DFT results

compound; space group; method; ρ0λ along c [10⁻¹⁶ Ω m²]
La₂AuO₂; I4/mmm, tetragonal; DFT (r2SCAN); 1340